Simulation summary

| Formula | Space group | System | Functional | Remark | Result |
|---|---|---|---|---|---|
| monoclinic gallium(III) oxide | - | In_Ga–Sn_Ga, charge +1, on the Ga site with 6 O at 1.94 to 2.07 Å | r²SCAN | - | Bader partial charge q on one oxygen atom lying 3.4 Å from the defect center -1.29 e; 2-atom average of the Ga net atomic charge (Bader) at 4.1 Å from the defect center 2.00 e |
| (100)-oriented Si₀.₅Ge₀.₅ with a bare surface (tilted dimers, p(2×2) superstructure) | - | O atom (in O3Ru; bonded to Ru, and to Si of the surface) of reacted RuO4 (split into ORu (on Ge and Si), 2 × O (on Ge and Si) and O (on Si)), coverage 0.82 per nm² | r²SCAN on r²SCAN+rVV10 geometries | one random arrangement of the alloy; other products may be lower | net Bader charge of the oxygen atom in the ground state -1.31 e; Bader charge on O in the core-hole state, including the charge of the hole -0.82 e; adsorbate's uptake of Bader electrons in response to core ionisation (overstates the charge transfer) 0.58 |
| alpha-aluminum oxide | R3̄c | Hf_Al–V_Al, charge -2 | r²SCAN | - | partial charge q from Bader analysis of one O atom 2.7 Å away from the defect center, the lower in signed value of 2 types there -1.67 e; Bader charge of one O atom 2.7 Å from the defect center (higher value of the 2 types at that distance) -1.58 e; Bader partial charge q on one oxygen atom lying 3.0 Å from the defect center -1.45 e; Bader partial charge q on one oxygen atom lying 3.2 Å from the defect center -1.64 e; Bader partial charge q on one oxygen atom lying 3.5 Å from the defect center -1.64 e; Bader partial charge q on one aluminum atom lying 3.9 Å from the defect center 2.51 e |
| NiSi | Pnma | O trapped at a vacancy of Si, O next to 1 Si and 3 Ni | r²SCAN | - | O Bader charge -1.36 e; oxygen atomic volume V from Bader partitioning 10.9 Å3 |
| hydroxylated α-quartz SiO₂(0001) (9.7 geminal OH/nm²) | - | surface O atom (bonded to H and Si, and to B of the adsorbate; donating an H bond to O; 0.2 Å below the adsorbate-free surface's top heavy atom) beside intact adsorbed BH3, coverage 0.70 per nm² | r²SCAN on r²SCAN+rVV10 geometries | - | net Bader charge of the oxygen atom in the ground state -1.55 e; Bader charge on O in the core-hole state, including the charge of the hole -0.92 e |
| baddeleyite-type hafnia | - | La_Hf–Cuᵢ, charge 0, atom: O with 1 Cu at 1.96 Å, 2 Hf at 2.11 to 2.12 Å and 1 La at 2.44 Å, 2.0 Å from the defect | r²SCAN | - | net Bader charge on O in the ground state -1.28 e; shift in the QTAIM atomic charge of O from its value in the defect-free crystal 0.02 e |
| hydroxylated (1̄11) face of monoclinic-phase ZrO₂ bearing 4.5 bridging OH groups per square nanometer | - | O atom (in C12H10Co2O6; bonded to C; one of 5 alike) of reacted dicobalt hexacarbonyl tert-butylacetylene (rearranged), coverage 0.75 per nm² | r²SCAN on r²SCAN+rVV10 geometries | other products may be lower | net Bader charge of the oxygen atom in the ground state -1.17 e; initial-state ΔBE(O 1s) range across like atoms (max − min) 0.54 eV |
| a-ZrO₂ between two TiN(001) contacts (5.2 extra O/nm²) | - | O atom (bonded to 3 Zr at 2.00 to 2.25 Å; 1.9 Å from the defect's centre; 5.3 Å into the amorphous ZrO2 from the electrode's outer plane) at an O vacancy (4.1 Å into the amorphous ZrO2 from the electrode's outer plane) in a stack | r²SCAN | one small model of the interface; includes a wider rearrangement of the stack; atoms move off their sites; a lower structure may be missing | ground-state net Bader charge on the oxygen atom -1.28 e; number of screening electrons drawn onto the core-hole atom in states within roughly 1 eV of the Fermi energy 0.00 |
| α-tin monoxide | - | Y_Sn–Hᵢ, charge 0, atom: O with 3 Sn at 2.20 to 2.25 Å and 1 Y at 2.22 Å, 2.2 Å from the defect | r²SCAN | - | net Bader charge on O in the ground state -1.35 e; shift in the QTAIM atomic charge of O from its value in the defect-free crystal -0.03 e |
| cobalt disilicide (CoSi₂) | Fm3̄m | V_Si–O complex, O next to 1 Si and 2 Co | r²SCAN | - | O Bader charge -1.38 e; oxygen atomic volume V from Bader partitioning 11.3 Å3 |
| AlTi₂N | P6₃/mmc | V_N–O complex, O next to 6 Ti | r²SCAN | - | O Bader charge -1.46 e; oxygen atomic volume V from Bader partitioning 9.9 Å3 |
| bare hexagonal La2O3(0001) | - | surface O atom (bonded to 4 La; 1.0 Å below the adsorbate-free surface's top heavy atom) beside reacted SiH2Cl2 (split into ClH2Si (on La and O) and Cl (on La)), coverage 0.83 per nm² | r²SCAN on r²SCAN+rVV10 geometries | other products may be lower; a little less sure, as it converged slowly | Bader charge on O in the core-hole state, including the charge of the hole -0.85 e |
| cubic Y2O3 | Ia-3 | N on O's site next to Si on Y's site, charge -2, on the Y site with 6 O at 2.25 to 2.33 Å | r²SCAN | - | Bader partial charge q on one oxygen atom lying 4.1 Å from the defect center -1.46 e; Bader partial charge q on one oxygen atom lying 4.2 Å from the defect center -1.47 e; 2-atom average of the Y net atomic charge (Bader) at 4.4 Å from the defect center 2.19 e |
| rutile GeO2 | P42/mnm | Ga on Ge's site next to Sb on Ge's site, charge 0, atom: O with 1 Ge at 1.87 Å, 1 Sb at 1.93 Å and 1 Ga at 1.96 Å, 1.9 Å from the defect | r²SCAN | - | net Bader charge on O in the ground state -1.29 e; shift in the QTAIM atomic charge of O from its value in the defect-free crystal 0.00 e |
| W(001)/o-Hf₀.₅Zr₀.₅O₂/W(001) capacitor with an excess of 6.0 O/nm² | - | O atom (bonded to 2 Zr at 2.13 to 2.23 Å and 2 Hf at 2.16 to 2.23 Å; 2.8 Å from the defect's centre; 4.1 Å into the orthorhombic Hf0.5Zr0.5O2 from the electrode's outer plane that the polarization points towards) at interstitial F (2.5 Å into the orthorhombic Hf0.5Zr0.5O2 from the electrode's outer plane that the polarization points towards) in a stack | r²SCAN | one small model of the interface; the stack has a lower, rebuilt form; includes a wider rearrangement of the stack | ground-state net Bader charge on the oxygen atom -1.37 e; number of screening electrons drawn onto the core-hole atom in states within roughly 1 eV of the Fermi energy 0.00 |
| bixbyite In2O3 | Ia-3 | Ga on In's site next to Zr on In's site, charge +1, on the In site with 6 O at 2.18 Å and the In site with 6 O at 2.13 to 2.23 Å | r²SCAN | - | Bader partial charge q on one oxygen atom lying 3.6 Å from the defect center -1.28 e; 2-atom average of the O net atomic charge (Bader) at 3.7 Å from the defect center -1.30 e; Bader partial charge q on one indium atom lying 3.8 Å from the defect center 1.93 e; Bader partial charge q on one oxygen atom lying 3.8 Å from the defect center -1.29 e; Bader partial charge q on one oxygen atom lying 3.9 Å from the defect center -1.32 e; Bader partial charge q on one indium atom lying 3.9 Å from the defect center 1.95 e |